Formula & Symmetry & System & Method & Result \\
\hline
CO$_2$ phase III & - & - & r2SCAN+D3(BJ) & calculated minimum direct band gap 7.819 eV \\
hexagonal SrCu$_3$Al$_2$ & P6/mmm, No. 191 & - & r²SCAN & DOS within ~0.2 eV of E$_F$ 0.514 states/eV per atom \\
cubic Ti$_4$CuTe$_8$ & F$\bar{4}$3m, No. 216 & - & PET-OMat-S (machine-learned potential) & wavenumber of the lowest-lying optical phonon at the Brillouin zone centre (negative if imaginary) 61.06 cm^-1 \\
monoclinic Fe$_5$Co$_3$NiPd & Cm, No. 8 & under uniaxial strain of +0.75% in the [010] direction & EAM (force field) & E$_{strain}$ 0.338 meV/atom; uniaxial stress σ (positive in tension) 1.212 GPa \\